Calculated properties

* Cu₂HfIn, thin (110)-oriented layer, ca. 9 Å thick, outermost copper exchanged for cobalt: GGA-PBEsol workfunction 4.2 eV
* Ni₄Pd(110) surface (space group I4/m, tetragonal), 12.0 Å slab: SevenNet-l3i5 (machine-learned potential) surface energy per unit area 2.4 J/m2
* Ti8Zn (space group I4/mmm): r²SCAN mean density of states in a window of roughly ±0.2 eV centred on EF 1.132 states/eV per atom
* K2MnHgCl6 (space group P-1), (110) surface, 3.6 Å film: GAM (remark: not the ground state) total magnetic moment per atom 0.5 Bohr magnetons per atom